Q: What does PET-OMAD-S (machine-learned potential) give for TaPd$_2$Cu(100) surface [I4/mmm] (t$_{film}$ = 7.7 Å)?
A: The surface energy σ is 2.26 J/m^2.

Q: What does DFT-PBEsol give for Rh substituting for In in zinc-blende InSb [F-43m] (1 in 16)?
A: The unit-cell edge length a is 6.472 Å, the doped-site bond distance d$_{avg}$, averaged over the 4 nearest neighbours is 2.531 Å and the change in cell volume per atom is -2.416 %.

Q: What does DFT (r2SCAN) give for a neutral Co-on-Hf antisite in HfZrCoSi2 [C2/m] (30-atom cell)?
A: The average outward displacement of the defect's nearest neighbors is -0.042 Å and the largest displacement of a host atom is 0.136 Å.

Task: estimate the HSE06+D3 result for a freestanding sheet of Sb$_2$SeTe$_2$ [P$\bar{1}$] (2-layer slab).
Answer: cleavage energy 0.26 J/m^2